r2SCAN meta-GGA predicts that a neutral In-on-P antisite (In_P) (site 2 of 3) in In₂PAs (Pm) (supercell size: 24 atoms) has a mean outward shift of the defect site's first shell of neighbours of 0.164 Å and a largest shift of a host atom of 0.192 Å. r²SCAN+rVV10 predicts that a P substitutional on S (P_S) (site 2 of 3) in BeY₃CrS₇ (P6₃) (1 of 14 replaced) (remark: not the ground state) has a calculated widest gap near the Fermi level of 0.630 eV and a calculated gap between filled and empty levels of 0.313 eV. DFT (PBEsol) gives a Sn substitutional on Al (Sn_Al) (site 2 of 3) in La₂Au₃AgAl₄ (C222) (1 of 12 replaced) a density of states within about 0.4 eV of the Fermi level of 0.526 states/eV per atom. DFT (PBEsol) gives the (100) surface of Pb3Sn2S4Se (I4mm) (4.2 Å film) an ionization potential of 4.76 eV. HSE06 hybrid DFT gives a Cu substitutional on Zn (Cu_Zn) in SrPt₂ZnIn (I-4m2) (1 of 5 replaced) a density of states within about 0.4 eV of the Fermi level of 0.349 states/eV per atom. TM gives Zr₃Ge₂ (P4/mbm) a density of states within about 0.4 eV of the Fermi level of 0.725 states/eV per atom. r²SCAN+D4 gives the (100) surface of Mg2Cd3Se2Te3 (I-4m2) (6.7 Å film) a surface energy of 0.44 J/m2. r2SCAN meta-GGA gives a neutral vacancy on the Cd sublattice (V_Cd) in CdOsF₆ (R-3) (supercell size: 32 atoms) (remark: doubtful: differences from other cells or methods may come from unequal k-meshes, smearings or other settings) a largest spin moment on one atom of 1.438 μB. HSE06 hybrid DFT gives Al substituting for Ni (site 1 of 3) in CoNi7 (P-6m2) (1 in 21) (remark: doubtful: it includes the strain energy of another functional's geometry) a substitution energy of -3.25 eV. SG4 gives Y₃PtGa₃Sn₂ (P-62m) (remark: doubtful: it includes the strain energy of another functional's geometry) a formation energy of -0.81 eV/atom. r2SCAN meta-GGA gives the (001) surface of CuZn2P2O8 (P-1) (6.1 Å film) a largest spin moment on one atom of 0.684 μB. PBE0 gives a neutral vacancy on the O sublattice (V_O) (next to 3 Si) in ZrSi₃O₈ (Cmmm) (supercell size: 24 atoms) (remark: doubtful) a calculated widest gap near the Fermi level of 2.979 eV. HSE06 hybrid DFT predicts that TaWN₂ (P3m1) has a density of states within about 0.4 eV of the Fermi level of 0.448 states/eV per atom. r2SCAN meta-GGA predicts that a PtPd₂Ge₄(10-11) slab (R-3m) (13.5 Å slab) has a surface energy of 0.81 J/m2. DFT (PBEsol) predicts that an In₅N₂P₃(010) slab (Cm) (5.8 Å slab) has an ionization potential of 5.21 eV. PBEsol+D3(BJ) gives the (100) surface of CuIn2AsTe2 (I-4m2) (6.5 Å film) (remark: doubtful: it includes the strain energy of another functional's geometry) a surface energy of 0.79 J/m2. MS-B86bl gives a CaLa₂Pt₂(100) slab (P4/mbm) (4.0 Å slab) a work function of 1.94 eV. LDA+U gives a Tl substitutional on Rb (Tl_Rb) in perovskite RbUO₃ (1 of 7 replaced) a net spin moment of the cell of 7 μB and a largest spin moment on one atom of 0.855 μB. DFT-LDA predicts that Cd₄MgZnS₆ (P1) has a calculated band gap of 1.27 eV. HSE06 hybrid DFT predicts that an Y₄Zn₃Al(10-10) slab (R-3m) (4.3 Å slab) (remark: doubtful: it includes the strain energy of another functional's geometry) has a surface energy of 1.25 J/m2. r2SCAN meta-GGA predicts that a LaNiRuGe₂(100) slab (I-4m2) (8.1 Å slab) (remark: doubtful: the cells may differ in a second way, such as a distortion that only some of them made, so their differences needn't come from the stated change) has a surface energy of 1.41 J/m2. SOGGA predicts that Heusler DyPd₂Sn has a density of states within about 0.2 eV of the Fermi level of 2.398 states/eV per atom, a mean Fermi velocity of 1.181 10⁵ m/s, a spin polarisation near the Fermi level of -79.61 % and a largest spin moment on one atom of 4.697 μB. When DyPd2Sn (Fm-3m) is measured, the ordered moment is 6.7 μB (L2_1 (Heusler), for Dy). DFT (PBEsol) gives a TiMoTaC₃(010) slab (C2/m) (9.3 Å slab) a density of states within about 0.2 eV of the Fermi level of 0.516 states/eV per atom. DD-r²SCANH gives Mo₄S₂Te₅Se (Pm) a calculated band gap of 1.04 eV. optB88-vdW gives MgSc₂Ru₄Al (P4/mmm) a density of states within about 0.4 eV of the Fermi level of 0.979 states/eV per atom. HSE06 hybrid DFT predicts that LiNbOsSn (F-43m) has a calculated smallest direct gap of 1.893 eV and a hole mass (harmonic mean over directions) of 0.445 m_e. PET-OMat-S (machine-learned potential) gives NiAu₄Cu₅ (P4/mmm) a bulk modulus of 145 GPa. r²SCAN+rVV10 predicts that the (10-10) surface of Hf2Ni4ZnAl (P-3m1) (10.5 Å film) has a work function of 3.91 eV. HSE06 hybrid DFT predicts that the (100) surface of TaNiGe (Pnma) (6.2 Å film) (remark: doubtful: it includes the strain energy of another functional's geometry) has a surface energy of 2.96 J/m2. vdW-DF2 gives the (10-10) surface of Cs2LiCrBr6 (P-3m1) (12.9 Å film) an ionization potential of 5.57 eV. DFT-LDA predicts that a neutral Zn-on-Ge antisite (Zn_Ge) (3-fold site) in CaZnGe (P31m) (supercell size: 27 atoms) has a density of states within about 0.4 eV of the Fermi level of 0.256 states/eV per atom. r2SCAN meta-GGA gives a ScHfZnIn(110) slab (P4mm) (4.5 Å slab) a work function of 3.68 eV.